{"compound": "Co₂Fe₁₁Ni₂Pt", "space_group": "Pmmm", "system": "pair in the far arrangement", "method": "HSE", "remark": "doubtful: it includes the strain energy of another functional's geometry", "energy change ΔE on forming the pair from isolated defects [eV]": 0.392}
{"compound": "MoNb₅", "space_group": "P4/mmm", "system": "(110) surface, 9.2 Å thick film", "method": "SOGGA", "work function [eV]": 4.52}
{"compound": "Ca2Cu3Ga2", "space_group": "C2/m", "system": "Li substituting for Ga, 1 in 8", "method": "r²SCAN", "unit-cell parameter a [angstrom]": 10.75, "lattice parameter b [angstrom]": 3.997, "c-axis length [angstrom]": 6.937, "avg. dopant–NN distance (5 neighbors) [angstrom]": 2.512, "relative change in volume per atom [%]": 0.111}
{"compound": "Cd2HgSeTe2", "space_group": "C2", "system": "neutral Hg vacancy, 24-atom cell, from the pure elements", "method": "r²SCAN", "formation energy [eV]": 1.96}
{"compound": "CaI₆Sr₂", "system": "Te atom occupying an I lattice site (Te(I)) (next to 2 Ca and 1 Sr) in a sheet, substitution level 1/18", "method": "GGA-PBEsol", "CBM depth below vacuum [eV]": 5.22}
{"compound": "BiNbZr₆", "space_group": "Amm2", "method": "r²SCAN", "Debye temperature ΘD from the average sound velocity [K]": 215.2}
{"compound": "CuLa₃", "space_group": "Pnma", "method": "WC", "N(E) within ~0.4 eV of EF [states/eV per atom]": 1.337}
{"compound": "Pb₄S₂Se₃Sn", "space_group": "Cm", "method": "PET-OMat-S (machine-learned potential)", "formation energy from the elements [eV per atom]": -0.53}
{"compound": "MgHgS2", "space_group": "Pmc21", "method": "PBEsol+D3(BJ)", "computed minimum direct band gap [eV]": 1.198}
{"compound": "Cs₂HKO₈Se₂", "space_group": "C2/m", "method": "GGA-PBEsol", "me* [m_0]": 0.57}
{"compound": "As₂O₆Sr", "space_group": "P6₃/mcm", "system": "(101̄1) surface, 5.9 Å thick film", "method": "HSE03", "computed minimum direct band gap [eV]": 4.790}
{"compound": "ZnN6", "space_group": "C2", "system": "Bi substituting for Zn, 1 in 6", "method": "r2SCAN+D3(BJ)-ATM", "energy of substitution [eV]": 2.58}
{"compound": "Cl₆CsV", "space_group": "F4̄3m", "method": "HSE", "remark": "doubtful", "direction-averaged hole mass mh (harmonic mean) [m_0]": 2.927}
{"compound": "NbCr2Se6", "space_group": "C2/m", "method": "r²SCAN", "magnetization M [μB/atom]": 0.59}
{"compound": "Br₃KSr", "space_group": "Cmcm", "method": "SevenNet-l3i5 (machine-learned potential)", "VRH shear modulus G [GPa]": 4.61, "VRH Young's modulus [GPa]": 12.56, "Hill-averaged Poisson ratio": 0.362, "vL (polycrystal) [km s⁻¹]": 2.549, "vt (polycrystal) [km s⁻¹]": 1.185, "Debye temperature ΘD from the average sound velocity [K]": 119.2}
{"compound": "CuMgO₄Pd", "space_group": "Imma", "system": "Au atom occupying a Cu lattice site (Au(Cu)), substitution level 1/4", "method": "r²SCAN", "unit-cell parameter a [angstrom]": 5.842, "lattice parameter b [angstrom]": 6.025, "c-axis length [angstrom]": 9.067, "avg. dopant–NN distance (4 neighbors) [angstrom]": 2.019, "relative change in volume per atom [%]": 3.231}
{"compound": "Ga₂Mg₃PdY₃", "space_group": "P31m", "system": "neutral Pd on the Mg site (Pd(Mg)), 27 atoms per supercell, pure elements as reference", "method": "optB88-vdW", "remark": "doubtful: it includes the strain energy of another functional's geometry", "formation energy [eV]": -0.43}
{"compound": "GeSc₂Te", "space_group": "R3m", "method": "MS-B86bl", "computed energy band gap [eV]": 0.00}
{"compound": "AsLaPt", "space_group": "P6₃/mmc", "system": "neutral Pt-site vacancy (V(Pt)), 24 atoms per supercell, pure elements as reference", "method": "GGA-PBEsol", "formation energy [eV]": 1.26}
{"compound": "Al₂Co₂NiPt", "space_group": "P4mm", "method": "r²SCAN", "formation energy from the elements [eV per atom]": -0.41}
{"compound": "TaV₅W₄", "space_group": "P4/mmm", "method": "r2SCAN+SOC", "remark": "doubtful: it includes the strain energy of another functional's geometry", "formation energy from the elements [eV per atom]": -0.05}
{"compound": "Rh3Zn2Sb", "space_group": "P-3m1", "method": "GGA-PBEsol", "mean atomic volume [Å³ per atom]": 14.3}
{"compound": "RuPt12Pd3", "space_group": "P4/mmm", "system": "neutral C interstitial, 32-atom cell", "method": "r²SCAN", "maximum host-atom displacement [angstrom]": 0.152}
{"compound": "In₂MgO₆Sn", "space_group": "R3", "method": "GGA-PBEsol", "mean atomic volume [Å³ per atom]": 12.0}